Computed values

- HgTi₈ (I4/mmm, no. 139): r2SCAN meta-GGA (remark: without LO-TO splitting) highest optical phonon frequency at Γ 268 cm-1
- SnRhSr (P4/nmm, no. 129), uniaxial strain ε = +3% along [110]: MACE-MPA-0 (machine-learned potential) (remark: without LO-TO splitting) highest optical phonon frequency at Γ 162 cm-1
- Pd₂Hf (I4/mmm, no. 139): PET-OMAD-S (machine-learned potential) (remark: without LO-TO splitting) highest optical phonon frequency at Γ 188 cm-1
- InTl₂Au₃O₆ (C2/m, no. 12): DFT (PBEsol) (remark: without LO-TO splitting) highest optical phonon frequency at Γ 585 cm-1